optB88-vdW//rev-vdW-DF2 predicts that MoCl5 on Mo(110) with 14.3 preadsorbed Al atoms per nm² (surface cell area 1.12 nm²) (remark: the same calculation in rev-vdW-DF2 missed its lab check on clean surfaces; it may split as it lands; an adsorbed state may be short-lived) has a change in adsorption energy from the clean surface (positive if weaker) of 1.92 eV.